{"compound": "amorphous SiO2 with 4.1 OH per nm²", "system": "full inhibitor layer of 1-hexene (bound by BuCHCH2 + H* → C6H13*), 1.45 nm² cell, 3.4 molecules per nm²", "method": "r2SCAN+rVV10", "remark": "this method missed its lab check on layers' densities and losses; one patch of a glass that a learned potential made; the slab has a lower form; this layer may not form", "mean reaction energy per molecule [eV]": -1.08, "reaction energy of putting back the most weakly held molecule [eV]": -1.05}
{"compound": "bare W(110)", "system": "full inhibitor layer of benzenethiol (bound by PhSH → C6H5* + S* + ½ H2), 1.48 nm² cell, 2.0 molecules per nm²", "method": "RPBE//r2SCAN+rVV10", "remark": "r2SCAN+rVV10 missed its lab check on layers' densities and losses; the first product reacted further; this form may be reached only by further steps", "mean reaction energy per molecule [eV]": -3.08, "reaction energy of putting back the most weakly held molecule [eV]": -2.17}
{"compound": "amorphous Al2O3 with 7.2 OH/nm²", "system": "full inhibitor layer of HCOOH (bound by HCOOH + OH* → CHO2* + H2O), 1.11 nm² cell, 4.5 molecules per nm²", "method": "HSE06-D3(BJ)//r2SCAN+rVV10", "remark": "r2SCAN+rVV10 missed its lab check on layers' densities and losses; one patch of a glass that a learned potential made; sensitive to the site; the slab has a lower form", "mean reaction energy per molecule [eV]": -0.38, "reaction energy of putting back the most weakly held molecule [eV]": -0.02}
{"compound": "bare Ru(0001) surface", "system": "full inhibitor layer of 1-hexene (bound by BuCHCH2 → C6H11* + ½ H2), 1.57 nm² cell, 4.4 molecules per nm²", "method": "r2SCAN+rVV10", "remark": "this method missed its lab check on layers' densities and losses; the full layer's count is a toss-up", "mean reaction energy per molecule [eV]": -1.49, "reaction energy of putting back the most weakly held molecule [eV]": -1.35}
{"compound": "bare Mo(110)", "system": "full inhibitor layer of methoxytrimethylsilane (bound by SiMe3(OMe) → SiC4H11O* + ½ H2), 1.54 nm² cell, 2.6 molecules per nm²", "method": "optB88-vdW//r2SCAN+rVV10", "remark": "r2SCAN+rVV10 missed its lab check on layers' densities and losses", "mean reaction energy per molecule [eV]": -1.14, "reaction energy of putting back the most weakly held molecule [eV]": -1.10}
{"compound": "bare TiN(100)", "system": "full inhibitor layer of 1-octanethiol (bound by OctSH → C8H17S* + ½ H2), 1.78 nm² cell, 5.6 molecules per nm²", "method": "RPBE//r2SCAN+rVV10", "remark": "r2SCAN+rVV10 missed its lab check on layers' densities and losses; the layer may not be full", "mean reaction energy per molecule [eV]": 0.43, "reaction energy of putting back the most weakly held molecule [eV]": 2.59}
{"compound": "amorphous HfO2 with 6.7 OH/nm²", "system": "full inhibitor layer of 1-hexyne (bound by BuCCH + OH* → C6H9* + H2O), 1.19 nm² cell, 5.0 molecules per nm²", "method": "optB88-vdW//r2SCAN+rVV10", "remark": "r2SCAN+rVV10 missed its lab check on layers' densities and losses; one patch of a glass that a learned potential made; the full layer is unfavourable at 200 °C and 100 Pa", "mean reaction energy per molecule [eV]": 0.60, "reaction energy of putting back the most weakly held molecule [eV]": 0.63}
{"compound": "amorphous Si3N4 with 4.3 NH2 and 4.3 NH per 100 Å² of surface", "system": "full inhibitor layer of 1,2,4-triazole (bound by triazole + NH2* → C2H2N3* + NH3), 1.16 nm² cell, 3.4 molecules per nm²", "method": "HSE06-D3(BJ)//r2SCAN+rVV10", "remark": "r2SCAN+rVV10 missed its lab check on layers' densities and losses; one patch of a glass that a learned potential made; the slab has a lower form; this layer may not form", "mean reaction energy per molecule [eV]": -0.26, "reaction energy of putting back the most weakly held molecule [eV]": -0.01}
{"compound": "bare Cu(111) surface", "system": "full inhibitor layer of trimethoxy(phenyl)silane (bound by SiPh(OMe)3 → SiC9H13O3* + ½ H2), 1.48 nm² cell, 2.0 molecules per nm²", "method": "RPBE//r2SCAN+rVV10", "remark": "r2SCAN+rVV10 missed its lab check on layers' densities and losses; the full layer is unfavourable at 200 °C and 100 Pa; this layer may not form", "mean reaction energy per molecule [eV]": 2.28, "reaction energy of putting back the most weakly held molecule [eV]": 2.42}